According to DFT-PBEsol, Li₂GeO₃ (space group Cmc2₁, No. 36) (remark: without LO-TO splitting) has a highest zone-center phonon of 782 cm-1.

According to DFT-r2SCAN, V₃Cr₃Sb₂ (space group R32, No. 155) has a volume of 14.0 Å³/atom.

At the rMS-RPBEl level, In₂Ga₄TeS₃Se₂ (space group Cm, No. 8) (+1.5% shear, axes [010] and [001]) shows a calculated band gap of 1.49 eV.

According to PET-OMAD-S (machine-learned potential), In4GaScSb6 (space group Pmm2) has a volume of 33.6 Å³/atom.

At the DFT-r2SCAN level, CrPt (space group Pmma, No. 51) (remark: not the ground state; doubtful) shows a transverse speed of sound in a polycrystal of 3.013 km/s and an elastic Debye temperature of 423.0 K.

At the DFT-HSE06 level, HfZrRuCo (space group F4̄3m, No. 216) shows a lowest optical phonon at the zone centre (negative if imaginary) of 160.7 cm⁻¹.

At the DFT-PBEsol level, YMn₂SnSi (space group I4mm, No. 107) (remark: not the ground state) shows a magnetic moment of 0.79 μB/atom.

At the DFT-r2SCAN level, Au₃AgIn₅ (space group I4̄m2, No. 119) shows a reflectance at 589 nm of 69.30 %, a refractive index at 589 nm of 2.148, an extinction coefficient at 589 nm of 4.251 and an extinction coefficient at 193 nm of 1.562.

According to MACE-MPA-0 (machine-learned potential), SiSe₂ (space group P2₁/c, No. 14) (uniaxial strain ε = -2% along [010]) has an energy relative to the unstrained cell of 0.683 meV/atom and a uniaxial stress, positive in tension of -0.392 GPa.

At the DFT-PBEsol level, In3Al2BP6 (space group P3m1) (at 3 GPa) shows a volume of 20.6 Å³/atom.

At the DFT-PBEsol level, Ga2F3 (space group C2/m) (at 8 GPa) shows an electron effective mass of 0.54 m_e.

According to r2SCAN+rVV10, Ta₂Nb₃Hg (space group Cmmm, No. 65) has a volume of 18.1 Å³/atom.